According to r2SCAN+rVV10, the band of the antisymmetric C-H stretch of CH3 bonded to Si (6 modes per cell) at the reacting site after the step N-H* + SiMe3(NMe2) → N-SiMe3* + HNMe2 on (10-10) surface of AlN with one NH2 group bonded to each outermost aluminum and one hydrogen atom to each outermost nitrogen (0.9 nm² per periodic cell) (remark: not checked against measurements; the product may have lower forms) has a per-cell infrared absorption intensity for light polarized normal to the surface of 24 km/mol.
According to r2SCAN on HSE06 geometries, Ti on Ga's site next to a vacancy of Ga in beta-Ga2O3 in C2/m (charge 0, spin 1, on the Ga site with 4 O at a mean 1.84 Å and the Ga site with 4 O at a mean 1.84 Å, about C2h symmetry, nucleus: Ti with 6 O at 1.96 to 1.97 Å, part of the defect, 3.71 Å from the atom with the most spin) (remark: not checked against measurements; the sign means little, as η is near 1) has a ⁴⁷Ti quadrupolar coupling constant of -19.6 MHz.
At the rev-vdW-DF2 with spin-orbit coupling level, 5-layer MoSe2 with AbA CaC AbA CaC AbA stacking (atomic planes listed from the bottom, A/B/C for anions and a/b/c for cations) (remark: not checked against measurements) shows a computed band gap Eg of 0.89 eV.
According to ωB97X-D3(BJ), the initial complex formed between MoOCl4 and SiH2 in the gas phase en route to the insertion product MoO(SiH2Cl)Cl3 (spin-zero state) has a scissile Mo–Cl bond distance of 2.44 Å, a Mayer bond order of the reaction's scissile Mo–Cl bond of 0.68, a Mo–Si distance (bond formed in the reaction) of 3.15 Å, a Mo-Si Mayer bond order (bond formed by the reaction) of 0.28, a Si–Cl distance (bond formed in the reaction) of 2.30 Å and a Si-Cl Mayer bond order (bond formed by the reaction) of 0.61.
At the DD-PBE0 on HSE06 geometries level, a vacancy–F defect pair (V_Si–F_C) in 4H-silicon carbide (4H polytype, charge +2, spin 3/2, on the hexagonal site of Si and the quasi-cubic site of C, about Cs symmetry, nucleus: C with 4 Si at 1.88 to 1.89 Å, 2.91 Å from the atom with the most spin, mean of 2 alike) (remark: a state with opposed spins is lower; not HSE06's ground state) shows a carbon-13 contact hyperfine coupling of 6.16 MHz, a dipolar ¹³C hyperfine coupling constant T (A∥ = a_iso + 2T) of 1.62 MHz and an integrated spin magnetization in the atom's Voronoi volume of 0.044 electrons.
According to r2SCAN with semicore states, a Zn atom (bonded to 4 O at 1.94 to 2.04 Å) in low-density a-InGaZnO4 (ρ = 4.75 g/cm³) (non-defective cell, melt-quench realization 3) (remark: such values missed their lab check; a learned potential made the glass; the sign means little, as η is near 1) has a ⁶⁷Zn C_Q of 20.5 MHz.
At the r2SCAN+rVV10//rev-vdW-DF2 level, Al(C2H5)3Br adsorbed on Al-terminated Al3Ti(110) (remark: the same calculation in rev-vdW-DF2 missed its lab check) shows a ΔEf [Al(s), HBr(g), CH4(g), H2(g) reference] of 2.33 eV.
According to harmonic transition-state theory on optB88-vdW//rev-vdW-DF2, cyclo[C(CCH)CCHCHCH]_ads → cyclo[C(CC)CCHCHCH]_ads + H_ads at the Al/Ir-terminated IrAl(110) surface (remark: the same calculation in rev-vdW-DF2 missed its lab check on barriers) has a log10(k1/s⁻¹), forward step, T = 200 °C of -0.6, a log10(k1/s⁻¹), forward step, T = 300 °C of 1.9, a log10(k1/s⁻¹), forward step, T = 400 °C of 3.6 and a log₁₀(k_−1/s⁻¹), reverse step, per site with θ = 1 for each reacting adsorbate, T = 300 °C of 3.6.
At the unimolecular rate theory on ωB97M-V//PBE0-D3(BJ) level, gaseous CH3N(CH3)CH2CH2NCH2 (10 Pa mixed with 100 Pa of N2) (remark: this method missed its lab check on main-group rates; faster routes may be missing) shows a log10(k_max / s⁻¹) for total one-step unimolecular decomposition at 100 °C, with k_max an upper bound of -19.1, a log10(k_max / s⁻¹) for total one-step unimolecular decomposition at 200 °C, with k_max an upper bound of -11.2, a log10(k_max / s⁻¹) for total one-step unimolecular decomposition at 300 °C, with k_max an upper bound of -5.7, a log10(k_max / s⁻¹) for total one-step unimolecular decomposition at 400 °C, with k_max an upper bound of -1.9 and a lower bound on the temperature at which the total one-step unimolecular decomposition rate reaches 0.01 s⁻¹ of 395 °C.
At the r2SCAN+rVV10 on rescaled rev-vdW-DF2 geometries level, O in place of one Ir atom 0.8 Å below the Si-terminated IrSi(011) surface (axes b < a < c, O relaxes off the site) (remark: the same calculation in rev-vdW-DF2 missed its lab check on pure metals) shows a substitution energy ΔE_sub (O reservoir: H2O gas minus H2, Ir reservoir: solid Ir) of 0.93 eV and a seg. energy (ref. like site at depth 3.5 Å, negative favors this site) of -1.03 eV.
At the r2SCAN+rVV10 level, N2O adsorbed on Cl-terminated Ge(100)-(2×1) with one Cl per dimer atom (undissociated, 0.78 molecules/nm²) shows a Q_Bader(adsorbate), net of -0.04 e and an adsorption-induced vacuum level shift of 0.03 eV.
At the DFT (PBEsol) level, Pd on the Sc site in L12 scandium trialuminide (remark: not checked against measurements) shows a P_min, lowest principal value of the elastic dipole tensor Pij (P > 0 for expansion) of -1.7 eV, a second-largest principal component of the elastic dipole tensor (positive if the defect expands the lattice) of -1.7 eV and a largest eigenvalue of the defect force-dipole tensor (positive when the defect expands the lattice) of 1.4 eV.
At the TASK on r2SCAN geometries level, In2O3:Y (Ia-3, [Y] = 9.5×10²⁰ cm⁻³, 3.12% of In sites) (charge-neutral periodic doping, site bonded to 6 oxygen atoms, cell fixed to the undoped r2SCAN lattice, dopant site symmetry 2, no spin-orbit interaction) (remark: not checked against measurements) shows a computed band gap of the pristine host of 2.672 eV.
At the transition-state theory on optB88-vdW//r2SCAN+rVV10 level, the reaction [C4H10O3P]H* + HfCl4 → [C4H10O3P]HfCl3* + HCl at a full inhibitor layer of butylphosphonic acid (bound by BuPO3H2 → PC4H10O3* + ½ H2; 5.7 per nm²), less one molecule per cell, on bare Ru(0001) (1.57 nm² cell, gas at 10 Pa) (remark: not checked against measurements; from a constrained structure, not a true saddle; the reference layer relaxed to a lower form; the top may be a constrained point on the way into the layer; with estimated vibrations) shows a log10 of the rate constant from the adsorbed state in s⁻¹ at 250 °C of -5.5.
At the rev-vdW-DF2 level, substitutional Mg at the Si site 3.0 Å below the Co/Si-terminated CoSi(100) surface (remark: this method missed its lab check on pure metals; the clean slab may be magnetic) shows an E_sub (Mg replacing Si, solid Mg and Si as references) of 1.34 eV.
According to CCSD(T)//ωB97X-D3(BJ), the gas-phase dissociative ionization e⁻ + GeH3(NMe2) → GeH2(NMe2) + H⁺ + 2 e⁻ (remark: not checked against measurements) has an Eth (thermochemical, 0 K) of 17.00 eV.